Simulation summary

At the r2SCAN+rVV10 level, neutral lithium on the gold site (Li<sub>Au</sub>) in Li<sub>2</sub>AuGe (#216) (32-atom simulation cell, with respect to the elemental phases) (remark: doubtful: it includes the strain energy of another functional's geometry) shows a ΔE<sub>f</sub> of 0.71 eV. At the r2SCAN+rVV10 level, niobium on the molybdenum site (Nb<sub>Mo</sub>) in C11b molybdenum digermanide (substituted fraction x = 1/9) shows a substitution energy E<sub>sub</sub> of -0.39 eV. At the DFT (r2SCAN) level, a (110)-oriented surface of Y<sub>2</sub>AuAg<sub>3</sub> (#99) (10.4 Å thick layer) (remark: doubtful) shows a near-Fermi-level density of states (DOS, window half-width ≈ 0.2 eV) of 0.588 states/eV per atom. At the DFT (r2SCAN) level, a (001)-oriented surface of Al<sub>12</sub>Si (#204) (3.8 Å thick layer) shows an average distance from each atom to its closest neighbor of 2.740 Å, a film thickness (nucleus to nucleus) of 2.820 Å and a minimum atomic pair distance r<sub>min</sub> of 2.724 Å. At the DFT-PBEsol level, a (010)-oriented surface of Pb<sub>2</sub>Sn<sub>2</sub>SeTe<sub>3</sub> (#12) (8.9 Å thick layer) shows an IP of 4.45 eV. According to DFT-PBEsol, the (100) surface of CaRuCoSi2 (I-4m2) (8.0 Å film) has an electron work function of 4.30 eV. According to hybrid DFT (HSE06), B6P5As (Cm) has a computed largest eigenvalue gap in the neighborhood of the Fermi level of 1.902 eV and a computed gap between the highest occupied and lowest unoccupied levels of 1.902 eV. At the DFT-PBEsol level, Ca2NiCu (R3m) shows a near-Fermi-level density of states (DOS, window half-width ≈ 0.2 eV) of 0.673 states/eV per atom. According to DFT-PBEsol, a neutral titanium vacancy (V<sub>Ti</sub>) (8-fold site) in MgTi<sub>3</sub>Co<sub>4</sub> (#166) (32-atom simulation cell, with respect to the elemental phases) has a ΔE<sub>f</sub> of 3.23 eV. At the hybrid DFT (HSE06) level, a neutral barium vacancy (V<sub>Ba</sub>) (12-fold site) in Ba<sub>3</sub>Sc<sub>2</sub>O<sub>7</sub> (#139) (supercell size: 24 atoms) shows a near-Fermi-level density of states (DOS, window half-width ≈ 0.4 eV) of 0.856 states/eV per atom. According to DFT-PBEsol, YScCSe (#186) (remark: without LO-TO splitting) has a maximum zone-center phonon frequency (no LO-TO splitting) of 543 cm⁻¹. According to DFT (r2SCAN), silver on the titanium site (Ag<sub>Ti</sub>) in NiAs-type titanium monosulfide (substituted fraction x = 1/18) has a substitution energy E<sub>sub</sub> of 3.16 eV.